At the DD-PBE0 on HSE06 geometries level, Hf on Al's site next to interstitial H in alpha-Al2O3 in R-3c (charge -1, spin 1/2, about C1 symmetry, nucleus: Al with 6 O at 1.83 to 2.00 Å, 2.89 Å from the atom with the most spin) (remark: the isotropic part lacks core polarization) shows an isotropic hyperfine parameter a for ²⁷Al of 15.6 MHz and a ²⁷Al anisotropic hyperfine constant b (A∥ = a + 2b) of 0.50 MHz.